First-principles data

Formula; System; Functional; Remark; Result
CH3CC + O → CH2CC + OH reaction with all species adsorbed on Cu(111); -; r²SCAN+rVV10//rev-vdW-DF2; the same calculation in rev-vdW-DF2 missed its lab check; transition-state energy relative to the separately adsorbed reactants 0.58 eV
amorphous-phase InGaZnO4; "In atom (bonded to 6 O; 3.63 Å from the defect) at an O vacancy (charge 0; the missing O was bonded to 3 In and 1 Zn; nearest metals In at 1.3 Å, In at 2.1 Å, Zn at 2.2 Å, In at 2.9 Å and Ga at 3.0 Å)"; r²SCAN; "such values missed their lab check, which had only other elements; a learned potential made the glass"; "¹¹⁵In NMR quadrupolar coupling parameter C_Q 161 MHz; electric-field-gradient (EFG) asymmetry η 0.80"
monoclinic hafnium(IV) oxide; missing hafnium atom (V_{Hf}), total magnetic moment 0 μB for q = 0 and 1 μB for q = -1; r²SCAN + one-dimensional multiphonon theory with HSE06 coupling; "a lower electronic state was found; the carrier changes its orbital on the way; one vibration describes it poorly; the host also self-traps holes; other routes probably dominate; such values missed their lab check badly, and real capture can be far faster"; direct NMP hole capture cross section, 300 K, charge state -1 9.8e-16 cm²
zinc-blende indium monophosphide; boron dopant on a phosphorus site (B_{P}); r²SCAN+rVV10 with HSE06 band edges; such peaks were too low in GaN; Eem (radiative e⁻ capture, initial charge -1) 0.58 eV
α-cristobalite SiO2(101) with 4.9 single silanols per nm²; reaction O-H* + Ta(NMe2)5 → O-Ta(NMe2)4* + HNMe2 (first ligand exchange), 1.63 nm² cell; ωB97M-V//r²SCAN+rVV10; not checked against measurements; "E_ads before reaction (negative = bound) -0.95 eV; reaction energy with both reactants and products at infinite separation -1.22 eV; reaction energy at the most stable site found, from separated reactants to separated products -1.59 eV; energy of reaction from isolated reactants to adsorbed products, before any product desorbs -2.05 eV; energy of desorption of the gaseous product 0.84 eV"
W-doped Σ7 (0001) twist grain boundary of hcp Ru; substitutional (Ru replaced), solute loading 2.26 atoms per nm²; LAK + Landauer transport; "the same calculation in r2SCAN missed its lab check on pure metals' clean boundaries; may not be converged"; "ΔγGB (specific resistance change from the clean GB) 0.068 fΩ m²; RA product 0.701 fΩ m²; mean reflection coefficient for electrons 54.3 %; areal Landauer conductance 0.7746 ×10¹⁵ S/m²"
wurtzite GaN with Zn on 4.17% of the cation sites and Zr on 4.17% of the cation sites; stress-free, one quasi-random Ga44Zn2Zr2N48 cell, single domain; r²SCAN+rVV10; not checked against measurements; "piezoelectric coefficient e33 0.92 C m⁻²; piezoelectric coefficient e31 -0.46 C m⁻²; piezoelectric coefficient e15 -0.31 C m⁻²; e31,f -0.71 C m⁻²"
c-elemental silicon; substitutional oxygen impurity (O_{Si}), 1×10²⁰ defects per cm³, -1 charge state, spin 1/2, O relaxed to an interstitial-like position next to its vacated site, excluding scattering by free carriers; HSE06 (partly with r²SCAN force constants) + T-matrix and Boltzmann transport; "the same calculation in r2SCAN missed its lab check on dopants that give free carriers; leaves out scattering by the defect's spin or reorientation; from a small supercell, whose images affect the defect strongly"; "avg. phonon-defect scattering rate (ΔIFC only, f = 1 THz) 0.40 ns⁻¹; avg. phonon-defect scattering rate (ΔIFC only, f = 1.5 THz) 2.6 ns⁻¹; avg. phonon-defect scattering rate (ΔIFC only, f = 2 THz) 15 ns⁻¹; avg. phonon-defect scattering rate (ΔIFC only, f = 3 THz) 230 ns⁻¹; avg. phonon-defect scattering rate (ΔIFC only, f = 4 THz) 160 ns⁻¹; avg. phonon-defect scattering rate (ΔIFC only, f = 6 THz) 170 ns⁻¹"
reaction MoCp(CO)2(NO)(g) + 6 O2(g) → Mo(s) + 7 CO2(g) + 5/2 H2(g) + NO(g); -; ωB97M-V with measured sublimation enthalpies; this method missed its lab check; ΔH_rxn(298 K) -25.46 eV
Ru(OAc)⁻ formation through loss of neutral OAc in DEA to gaseous Ru(OAc)2; -; B2GP-PLYP-D3(BJ)//ωB97X-D3(BJ); not checked against measurements; thermodynamic threshold energy at 0 K 3.49 eV
reaction [Ni(H2O)6]²⁺ + C3H2O4²⁻ ⇌ [Ni(C3H2O4)(H2O)4] + 2 H2O in aqueous solution; ligand, in any protonation state: malonate; ωB97M-V/C-PCM//B3LYP-D4 with no outer waters; the same calculation in ωB97M-V/SMD missed its lab check; log10 of the association constant at 25 °C 21.4
a-Al2O3 (7.2 OH/nm²); "reaction O-H* + MoO2Cl2 → O-MoO2Cl* + HCl at a full inhibitor layer of hexamethyldisilazane (bound by SiMe3(NHSiMe3) + H* → SiC3H9* + SiC3H11N; 2.7 per nm²), cell footprint 1.11 nm², gas pressure set to 10 Pa"; transition-state theory on r²SCAN+rVV10; "not checked against measurements; from a constrained structure, not a true saddle; one patch of a glass that a learned potential made; the products lie above the transition state; the slab has a lower form; with estimated vibrations"; "Arrhenius activation energy of the reaction from the adsorbed state at 400 °C 0.49 eV; log10 of the forward prefactor in s⁻¹ at 400 °C, with the adsorbed state as the initial state 13.2; log10 of the first-order rate constant for reaction of the adsorbed species, in s⁻¹, at 400 °C 9.5; log10 of the fraction of impinging molecules that react at 400 °C -4.4"